Computed values

Within HSE06 on r2SCAN geometries, a metal with a share of the trapped electrons at an O vacancy holding one H (charge -1; with two electrons trapped on metals) in amorphous In-Ga-Zn oxide (In:Ga:Zn = 2:3:1) (remark: such values missed their lab check; a learned potential made the glass; some sites may ionize in a larger cell; some sites aren't minima in HSE06; some sites include a lasting rearrangement of the glass; most sites are probably less stable than at charge +1) is found to have an average magnitude of C_Q(⁷¹Ga) over 24 such Ga sites of 21.7 MHz, a smallest absolute ⁷¹Ga NQCC (C_Q) across 24 sites where that atom is Ga of 7.9 MHz, a max abs(C_Q) of ⁷¹Ga for 24 sites with Ga as that atom of 36.3 MHz and a 1σ spread in the absolute ⁷¹Ga quadrupole coupling constant C_Q across 24 sites where the atom is Ga of 7.8 MHz.